First-principles data

- amorphous InGaZnO4, interstitial H (charge -1): DFT (r2SCAN) (remark: not checked against measurements; a learned potential made the glass; without the cell's charged background, about 0.2 eV higher per unit of positive charge; with the core hole its sign may differ; some sites aren't minima in HSE06; some sites include a lasting rearrangement of the glass; most sites probably have a lower form) initial-state O 1s binding-energy shift (averaged over the O within 4 Å of the defect, relative to the same atoms without it, mean over 66 sites) -0.12 eV, initial-state O 1s binding-energy shift (averaged over the O within 4 Å of the defect, relative to the same atoms without it, lowest of 66 sites) -0.26 eV, initial-state O 1s binding-energy shift (averaged over the O within 4 Å of the defect, relative to the same atoms without it, highest of 66 sites) 0.19 eV
- reaction WCl5(g) + 5/2 CH3CH(CH3)OH(g) → W(s) + 5/2 CH3C(CH3)O(g) + 5 HCl(g), per W atom deposited: ωB97M(2) with measured sublimation enthalpies (remark: the same calculation in ωB97M-V missed its lab check) reaction enthalpy at 298 K 1.77 eV
- Rh [Fm-3m], cleavage through a sheet of P on Rh sites in the (111) plane, 4.0 P per nm² or 1 per 4 primitive cells of the plane, neutral cell, cut between atomic planes 2.19 Å apart: PBEsol on rescaled r2SCAN geometries (remark: not checked against measurements) change in the rigid work of separation per P atom (from the pure crystal's) -1.06 eV, peak traction (in rigid separation, estimated at r2SCAN's peak opening) 32.7 GPa, relative change in the peak traction (from the pure crystal's, estimated at r2SCAN's peak opening) -13.5 %
- MoF5 adsorbed on Si-terminated Mo3Si(110) precovered with 17.7 Mo per nm², periodic surface cell of 1.35 square nanometres: rev-vdW-DF2 (remark: this method missed its lab check on clean surfaces; an adsorbed state may be short-lived; it may split as it lands) adsorption energy (negative if bound) -5.76 eV
- α-cristobalite SiO2(101) with 4.9 Q³ silanols/nm², O atom (in C3H9O4Si; bonded to O and Si) of the adsorbed product of the step O-SiMe2(OMe)* + O3 → O-SiMe(OMe)(OOOMe)* (earlier: SiMe2(OMe)2 binds at O-H and loses OMe as MeOH), coverage = 0.61/nm2: r2SCAN on r2SCAN+rVV10 geometries (remark: the product may have lower forms) Bader charge of O (ground state) -0.81 e
- Si(100)(2×1) with 0.5 ML OH and 0.5 ML H paired on each dimer, with OH confined to one side of the row, Nb atom (bonded to 5 Cl, and to O of the surface) of intact adsorbed NbCl5, coverage = 0.85/nm2: HSE06 ΔSCF on r2SCAN+rVV10 geometries (remark: its lab check passed, but had no case like this; the surface is metastable, as it has a lower form; its calibration, in a metal, may not carry over; less sure, as electrons probably drifted into a level that the hole pulls down; less sure for a transition metal in a compound) core-level Nb 3d5/2 binding energy (from the vacuum level of the adsorbate-free surface, calibrated to one measured line) 211.53 eV
- zinc-blende InP [F-43m], B on In's site next to interstitial H, charge -1, C3v symmetry, local vibrational mode: the 2nd highest of 7 found about its light atoms, a bend or wag of H across its bond to B, 2-fold degenerate: RPBE at r2SCAN's lattice (remark: the defect has a further local mode, which wasn't calculated) harmonic wavenumber (64-site cell, one k-point) 945 cm-1
- substrate-free ZrO2 film 6 cation layers thick, cut parallel to the (001) plane of the monoclinic P21/c crystal, 1 Si_Zr in a bare 2×1 cell of 54 Å², dopants in the innermost layers: one-shot HSE06 on r2SCAN+rVV10 orbitals and geometries (remark: not checked against measurements; the doped film is only metastable) solution energy (taking up α-cristobalite and giving off monoclinic ZrO2) 1.557 eV per Si
- gaseous AlH(OH), name: hydrido(hydroxo)aluminium: binary-encounter-Bethe (BEB) theory on G0W0 levels//ωB97X-D3(BJ) (remark: not checked against measurements) total electron-impact ionization cross section at 70 eV 5.73 Å², total electron-impact ionization cross section at 100 eV 5.46 Å², total electron-impact ionization cross section at 200 eV 4.24 Å², total electron-impact ionization cross section at 500 eV 2.46 Å², total electron-impact ionization cross section at 1000 eV 1.49 Å²
- short-circuited metal-insulator-metal stack (metal: Pt(111), insulator: wurtzite AlN(0001)), 8 cation planes thick, fcc Pt strained to fit the film, single domain, with 1/3 O added for each outermost cation at its top interface, polarized toward the top interface: LDA on r2SCAN+rVV10 geometries (remark: not checked against measurements; an electrode reconstructed; an interface reacted) out-of-plane electric field in the film (negative if it opposes the polarization) -7.0 MV/cm
- diffusion of S along the Σ9 (114)[1-10] symmetric tilt grain boundary of fcc Cu: DFT (r2SCAN) (remark: this method missed its lab check) energy of the substitutional S above the most stable state of S there 0.00 eV, energy of the pair of substitutional S and a vacancy on Cu sites above the most stable state of S there 0.49 eV, energy of the S interstitial or interstitialcy above the most stable state of S there 0.87 eV
- TiSi2 [Fddd], randomly placed Mo atoms on Ti sites, 11.9 per 100 lattice sites, or 36% of the Ti sites, atoms at rest, averaged over directions: PBEsol + Kubo-Greenwood residual resistivity 106 μΩ cm, residual resistivity per defect concentration 8.9 μΩ cm per % of sites